DFT results

crystal; space group; case; functional; result; lab value
niobium pentoxide; #12; -; HSE; theoretical smallest valence-to-conduction band gap at the same k-point 4.285 eV; Nb2O5 (orthorhombic, Pbam): band gap = 3.5 eV
calcium cadmium hydride Ca2CdH6; #139; -; MS2; theoretical smallest valence-to-conduction band gap at the same k-point 2.013 eV; -
KAlS2; C2; -; HSE; theoretical smallest valence-to-conduction band gap at the same k-point 4.438 eV; -
CaZrTeO6; P312; -; DD-r2SCANH; theoretical smallest valence-to-conduction band gap at the same k-point 5.950 eV; -
rhombohedral indium oxide; -; -1.5% strain applied along the [1-100] axis; HSE; "theoretical smallest valence-to-conduction band gap at the same k-point 2.761 eV; total energy per atom referenced to zero strain 1.903 meV atom⁻¹; axial stress under uniaxial loading (tensile positive) -3.098 GPa"; unstrained In2O3 (cubic, Ia-3): band gap = 2.8 eV (direct)
lanthanum scandium aluminum oxide LaScAl2O6; #44; +0.8% isotropic strain within the (001) plane; r²SCAN; theoretical smallest valence-to-conduction band gap at the same k-point 4.195 eV; -
Al2S2Se3; #8; -1% strain applied along the [010] axis; HSE; "theoretical smallest valence-to-conduction band gap at the same k-point 2.959 eV; directional harmonic mean hole mass ⟨1/mh*⟩⁻¹ 1.153 m_0; total energy per atom referenced to zero strain 0.702 meV atom⁻¹; axial stress under uniaxial loading (tensile positive) -0.896 GPa"; -
Mg8SeTe7; #25; +3% strain applied along the [010] axis; HSE; "theoretical smallest valence-to-conduction band gap at the same k-point 2.961 eV; directional harmonic mean hole mass ⟨1/mh*⟩⁻¹ 0.457 m_0; total energy per atom referenced to zero strain 3.387 meV atom⁻¹; axial stress under uniaxial loading (tensile positive) 1.098 GPa"; -
Cl10CsP2Rb3; #25; -; BEEF-vdW; theoretical smallest valence-to-conduction band gap at the same k-point 3.107 eV; -
beryllium diphosphide; #14; +0.5% isotropic strain within the (010) plane; HSE; "theoretical smallest valence-to-conduction band gap at the same k-point 1.849 eV; total energy per atom referenced to zero strain 0.490 meV atom⁻¹; mean in-plane normal stress in the tension-positive convention 1.050 GPa"; -
Ba2HfZrF12; C222; +1.5% biaxial strain in the (100) plane, other dimensions held; M08-SO; theoretical smallest valence-to-conduction band gap at the same k-point 12.22 eV; -
Ba2BiO8Sb3; #8; -; rSCAN; theoretical smallest valence-to-conduction band gap at the same k-point 3.450 eV; -
BeHg3S4; I-42m; -; B3LYP; theoretical smallest valence-to-conduction band gap at the same k-point 1.665 eV; -
Y2SiMoO8; I-4; -; RS-DDH; theoretical smallest valence-to-conduction band gap at the same k-point 4.468 eV; -
strontium bismuth oxide SrBi2O4; #12; -; DSH; theoretical smallest valence-to-conduction band gap at the same k-point 4.928 eV; -
C2H6Cl5TaS; #36; -; HSE06+D3(BJ); "theoretical smallest valence-to-conduction band gap at the same k-point 3.575 eV; directional harmonic mean hole mass ⟨1/mh*⟩⁻¹ 5.623 m_0"; -